BEEF-vdW predicts that monoclinic Sr2CaMgCu4Sb4 [C2/m, #12] has a D(E) averaged from about 0.4 eV below to about 0.4 eV above EF of 0.114 states/eV per atom.
r2SCAN+SOC gives tetragonal Zr3TaPt4Pd8 [I4/mmm, #139] a D(E) averaged from about 0.4 eV below to about 0.4 eV above EF of 0.727 states/eV per atom.
DFT-PBEsol gives tetragonal Ir2Ni2Cu2AlGa5 [I4mm, #107] (external pressure of 16 GPa) a D(E) averaged from about 0.4 eV below to about 0.4 eV above EF of 0.274 states/eV per atom.
DFT-r2SCAN gives PtCo5Al6 [Cmmm] (at 8 GPa) a D(E) averaged from about 0.4 eV below to about 0.4 eV above EF of 0.354 states/eV per atom, a spin polarisation in the vicinity of the Fermi level of 49.36 % and a largest on-site spin moment of 0.648 Bohr magnetons.
AM05 gives Fe2NiZnC [P4/mmm] (spins up-up-down) a D(E) averaged from about 0.4 eV below to about 0.4 eV above EF of 0.840 states/eV per atom, a spin polarisation in the vicinity of the Fermi level of -15.99 %, a largest on-site spin moment of 1.452 Bohr magnetons and an energy referenced to the calculation started from parallel spins of 11.51 meV per Fe atom.
DFT-r2SCAN predicts that orthorhombic TaNi3AlGa [Pmma, #51] has a D(E) averaged from about 0.4 eV below to about 0.4 eV above EF of 0.650 states/eV per atom and a ΔE relative to the Pmmm configuration of 1.186 meV/atom.
r2SCAN+rVV10+SOC predicts that monoclinic Ba2FeCu3Ga10 [Cm, #8] (external pressure of 5 GPa) has a D(E) averaged from about 0.4 eV below to about 0.4 eV above EF of 0.343 states/eV per atom.
MS-B86bl predicts that orthorhombic TaTiIr10 [Pmmm, #47] ((001) in-plane biaxial strain of +2%, no out-of-plane cell relaxation) has a D(E) averaged from about 0.4 eV below to about 0.4 eV above EF of 0.796 states/eV per atom.
DFT (LDA) predicts that monoclinic GaBi5 [C2/c, #15] (external pressure of 6 GPa) has a D(E) averaged from about 0.4 eV below to about 0.4 eV above EF of 0.516 states/eV per atom.
BEEF-vdW predicts that trigonal Ru3Ir2Co7 [P3m1, #156] has a D(E) averaged from about 0.4 eV below to about 0.4 eV above EF of 1.188 states/eV per atom, a spin polarisation in the vicinity of the Fermi level of -15.19 % and a largest on-site spin moment of 1.729 Bohr magnetons.
HSE12s predicts that orthorhombic ordered Ag2In0.5Ga0.5 [Cmcm, #63] (-1.5% equibiaxial strain in (100)) has a D(E) averaged from about 0.4 eV below to about 0.4 eV above EF of 0.192 states/eV per atom, an energy relative to the unstrained structure of 4.373 meV/atom and an average in-plane stress (σxx + σyy)/2 (tensile > 0) of -2.513 GPa.
DFT-PBEsol predicts that tetragonal TaWFe2Co8 [P-4m2, #115] has a D(E) averaged from about 0.4 eV below to about 0.4 eV above EF of 1.301 states/eV per atom, a spin polarisation in the vicinity of the Fermi level of -49.64 % and a largest on-site spin moment of 2.577 Bohr magnetons.
WC gives rhombohedral Hf3Ge2SiN8 [R3m, #160] a D(E) averaged from about 0.4 eV below to about 0.4 eV above EF of 0.125 states/eV per atom.
r2SCAN+D3(BJ) gives monoclinic HfZrVTe6 [Cm, #8] (AFM stacking of FM (110) layers) a D(E) averaged from about 0.4 eV below to about 0.4 eV above EF of 0.425 states/eV per atom, a largest on-site spin moment of 1.862 Bohr magnetons and a spin polarisation in the vicinity of the Fermi level of 2.29 %.
DFT-r2SCAN gives HfCo6Ge6 [P6/mmm] (-0.8% biaxial strain in the (10-10) plane) a D(E) averaged from about 0.4 eV below to about 0.4 eV above EF of 0.556 states/eV per atom, an energy relative to the unstrained structure of 2.249 meV/atom and an average in-plane stress (σxx + σyy)/2 (tensile > 0) of -3.576 GPa.
r2SCAN+rVV10 gives Ni6CoSi7 [P4/mmm] a D(E) averaged from about 0.4 eV below to about 0.4 eV above EF of 0.335 states/eV per atom.
DFT-r2SCAN gives cubic Ti2Ir [Fd-3m, #227] a D(E) averaged from about 0.4 eV below to about 0.4 eV above EF of 1.103 states/eV per atom.
DFT-PBEsol gives monoclinic Ca2SiTe4 [P2/m, #10] a D(E) averaged from about 0.4 eV below to about 0.4 eV above EF of 0.505 states/eV per atom and a ΔE relative to the Cmmm configuration of 137.0 meV/atom.
DFT-r2SCAN gives monoclinic Au6Sn5 [C2/c, #15] ((001) in-plane biaxial strain of +1.5%, no out-of-plane cell relaxation) a D(E) averaged from about 0.4 eV below to about 0.4 eV above EF of 0.379 states/eV per atom, an energy relative to the unstrained structure of 5.824 meV/atom and an average in-plane stress (σxx + σyy)/2 (tensile > 0) of 2.166 GPa.
DFT-PBEsol gives Hf3Ta4TiSi4 [Amm2] (+2% biaxial strain in the (001) plane) a D(E) averaged from about 0.4 eV below to about 0.4 eV above EF of 0.551 states/eV per atom, an energy relative to the unstrained structure of 14.82 meV/atom and an average in-plane stress (σxx + σyy)/2 (tensile > 0) of 6.850 GPa.
DFT-PBEsol predicts that FePt6Ni [P4/mmm] has a D(E) averaged from about 0.4 eV below to about 0.4 eV above EF of 1.245 states/eV per atom, a spin polarisation in the vicinity of the Fermi level of -15.97 % and a largest on-site spin moment of 3.142 Bohr magnetons.
LDA (VWN) predicts that Ni6CuAgGa4 [I4/mmm] has a D(E) averaged from about 0.4 eV below to about 0.4 eV above EF of 0.498 states/eV per atom.
DFT-PBEsol gives Ba2CoNiN2 [Pmmm] a D(E) averaged from about 0.4 eV below to about 0.4 eV above EF of 0.585 states/eV per atom and a largest on-site spin moment of 0.787 Bohr magnetons.
DFT-HSE06 gives trigonal IrNi3Pt6Al2 [P3m1, #156] a D(E) averaged from about 0.4 eV below to about 0.4 eV above EF of 0.629 states/eV per atom.